Calculated properties

individual copper atom adsorbed on the (111) surface of gold under an equibiaxial compressive strain of 3% by transition-state theory on RPBE with r²SCAN+rVV10's prefactor (remark: not checked against measurements; only a scale, as the barrier is under 3 kT) → hop frequency per pathway in the easiest direction at 25 °C 5.4e+11 s⁻¹, hop frequency per pathway in the easiest direction at 100 °C 7.3e+11 s⁻¹, hop frequency per pathway in the easiest direction at 250 °C 1e+12 s⁻¹, hop frequency per pathway in the easiest direction at 400 °C 1.3e+12 s⁻¹
gaseous In(MeCp)Me2, name: dimethyl(methylcyclopentadienyl)indium by binary-encounter-Bethe (BEB) theory on Hartree-Fock orbitals with an ωB97M-V threshold (remark: not checked against measurements) → peak total electron-impact ionisation cross-section 23.9 Å², electron energy at the ionization cross section maximum 73 eV
InGaZnO₄ in the amorphous phase, H atom (neighbours Ga at 1.56 Å (which has 4 O); nearest O at 2.62 and 2.68 Å) at an O vacancy holding one H (charge -1; as H on metal; the missing O was bonded to 1 In and 3 Ga; nearest metals Ga at 2.0 Å, Ga at 2.2 Å, Ga at 2.5 Å, In at 2.5 Å and In at 2.9 Å) by LAK on r²SCAN geometries (remark: such values missed their lab check, which had only other elements; a learned potential made the glass; metals trap two of the electrons, and in HSE06 such forms are almost never as stable as charge +1) → C_Q(²H) 0.078 MHz, asymmetry η_Q of the quadrupole coupling tensor 0.04
amorphous Si₂₈B₂₄N₅₄C₈H₁₀ cell representing SiBCN with 8 at.% H, reaction Si-C + NH3 → Si-NH2 + H-C of one molecule with one Si-C bond, representative scissile bond of 1.82 Å, attacked Si center bearing 3 N and 1 C, departing C bearing 2 B and 2 Si, angled 104°, 111° and 119° from that bond by rev-vdW-DF2 on r²SCAN+rVV10 geometries (remark: barely checked against measurements; the glass is a bond-switching model; other bonds change too; this glass's gap and easiest reactions may be those of defects; probably about 0.2 eV too low, to judge by coupled cluster on molecules) → reaction barrier measured from the free molecule and the empty glass 8.64 eV, barrier height from the molecule's lowest-energy configuration adjacent to the bond 0.63 eV
amorphous Al₂O₃ bearing 7.2 fluorine atoms per square nanometer, N atom (bonded to 2 C and Si, and to Al of the surface) of intact adsorbed SiH(NMe2)3, areal coverage of 0.90 per square nanometer by HSE06 ΔSCF on r²SCAN+rVV10 geometries (remark: not checked against measurements; one small patch, and a learned potential made the glass; the surface is metastable, as it has a lower form) → N 1s BE shift relative to N coordinated to 2 C and one Si in tris(dimethylamino)silane (TDMAS) vapor 2.31 eV
a stack of amorphous Al2O3 on monolayer MoS2, interface 2 by TASK (remark: one small model of the interface; the same calculation in HSE06 missed its lab check) → valence band offset (VBM of monolayer MoS2 less that of amorphous Al2O3) 0.59 eV, conduction band offset (CBM of amorphous Al2O3 less that of monolayer MoS2) 3.77 eV
Ir (Fm3̄m), Ca_Ir by RPBE + defect scattering theory (remark: spin-orbit coupling would change it) → residual resistivity per atomic percent in the dilute limit 3.93 μΩ cm per at.%
InAs (F-43m) with Ge on 3.7% of the In sites (6.6×10²⁰ cm⁻³), periodic array of neutral dopants, at the undoped r2SCAN+rVV10 lattice, no spin-orbit coupling by r2SCAN (remark: not checked against measurements; the doped cell's gap is inverted) → doping-induced valence band edge shift (aligned at the host cores) -0.037 eV, Bloch character retained by the valence band edge 98 %, percentage contribution of germanium to the valence band maximum (VBM) 0.3 %, CBM shift upon doping, with host-core alignment -0.243 eV, unfolded spectral weight of the conduction band minimum 82 %, Ge contribution to the conduction band minimum 6.6 %
aqueous [Bi(OH)₂(H₂O)₄]⁺ ion, roughly octahedral, singlet by B3LYP-D4/C-PCM with 12 explicit outer waters → mean Bi–O(hydroxo) distance 2.195 Å, average Bi–OH₂ bond length 2.618 Å, ⟨n_HB⟩ donated to outer-shell waters 9.5, average hydrogen-bond number ⟨N_HB⟩ (donor: outer waters, acceptor: solute) 7
amorphous Ta₂O₅ with 4.7 OH per 100 Å² of surface, reaction [C4H12NSi]* + Ru(tmm)(CO)3 → [C4H12NSi]Ru(tmm)(CO)2* + CO (Ru(tmm)(CO)3 = tricarbonyl(trimethylenemethane)ruthenium) at a full inhibitor layer of bis(dimethylamino)dimethylsilane (bound by SiMe2(NMe2)2 + H* → SiC4H12N* + C2H7N; 3.1 per nm²), cell footprint 1.27 nm² by HSE06-D3(BJ)//r²SCAN+rVV10 (remark: not checked against measurements; one patch of a glass that a learned potential made; the slab has a lower form) → energy of the adsorbed products relative to the separated reactants 0.94 eV, reaction energy between isolated reactants and isolated products 1.14 eV
gas-phase reaction GeCl → Ge + Cl by ωB97M-V//PBE0-D3(BJ) → BDE_298 390.0 kJ/mol, Gibbs free energy of reaction at 298 K and 1 bar 364 kJ/mol, Gibbs free energy of reaction at 500 K and 1 bar 346 kJ/mol, Gibbs free energy of reaction at 700 K and 1 bar 326 kJ/mol
half-monolayer (2×1) phase of O in triply coordinated sites on Mo(110), O atom (in CO; bonded to C) of reacted tricarbonyl(1,3-cyclohexadiene)ruthenium (split into C8H8O2Ru (on Mo and O) and CO (on Mo)), areal coverage of 0.89 per square nanometer by r²SCAN ΔSCF on r²SCAN+rVV10 geometries (remark: not checked against measurements; other products may be lower) → core-level O 1s binding-energy shift (relative to O bonded to C in gaseous Ru(chd)(CO)3, after adding the adsorbate-free surface's work function) -2.79 eV, initial-state part of the O 1s shift (relative to O bonded to C in gaseous Ru(chd)(CO)3, after adding the adsorbate-free surface's work function) 0.19 eV, final-state (screening) part of the O 1s shift (relative to O bonded to C in gaseous Ru(chd)(CO)3, after adding the adsorbate-free surface's work function) -2.98 eV